DFT results

[r²SCAN] In4PAs3 in Pm, Si substituting for P, 1 in 4 (remark: doubtful): substitution energy E_sub = 1.72 eV
[HSE12s] NaLi2Rh3S6 in No. 148: CBM effective mass = 0.55 mₑ
[PET-OMat-S (machine-learned potential)] Ti2FeIr in No. 123, neutral Fe-site vacancy (VFe), relative to the pure elements, supercell of 32 atoms: E_form = 1.04 eV
[HSE12] Mg2Y2Cu (110) in No. 72, 11.5-Å-thick slab: calculated bandgap = 0.00 eV
[AM05] LaZnSi (110) in No. 109, 4.5-Å-thick slab (remark: doubtful: it includes the strain energy of another functional's geometry): surface energy per unit area = 1.31 J m-2
[PET-OMat-S (machine-learned potential)] MgGa2 in No. 139: formation energy from the elements = -0.07 eV/atom; vs experiment: MgGa2 (phase not stated): formation enthalpy -34.2 kJ/mol (referred to solid Mg and solid Ga)
[HSE06] Y3NiGa3Sn2 (10-10) in No. 189, 18.7-Å-thick slab (remark: doubtful: it includes the strain energy of another functional's geometry): surface energy per unit area = 0.85 J m-2
[revTPSS] LaYGa2 in No. 139: electronic density of states near the Fermi level (within about 0.4 eV) = 0.546 states/eV per atom
[HSE06] Ti6VRh5 (010) in No. 65, 19.3-Å-thick slab: electronic density of states near the Fermi level (within about 0.2 eV) = 0.488 states/eV per atom
[r2SCAN+rVV10] Pb5SnSe6 in Amm2, sheet, 2 layers (remark: doubtful): ionization potential = 4.26 eV
[r2SCAN+D3(BJ)] CaC12 in No. 191, nanosheet, 3 monolayers: electronic density of states near the Fermi level (within about 0.2 eV) = 0.182 states/eV per atom
[r²SCAN] Rb2FeSe2O6 in R-3m, Cu substituting for Fe, 1 in 4: net spin magnetisation per cell = 13 μB, maximum local spin moment = 3.732 μB
[PBEsol] ordered Cd0.8Hg0.2S0.4Te0.6 in No. 8: cell volume per atom = 30.2 Å³ per atom
[HSEsol] Bi2MoO6 in Aea2: calculated bandgap = 3.05 eV; vs experiment: Bi2MoO6 (Pca21): band gap 2.7 eV (direct, approximate)
[LDA] IrSbTe (001) in No. 198, 9.6-Å-thick slab: electron affinity = 4.82 eV
[EAM (force field)] Ni2Pd2CuAg in P-1: mixing energy relative to Pd4CuAg and Ni4CuAg in the C2/m structure = 14.64 meV atom⁻¹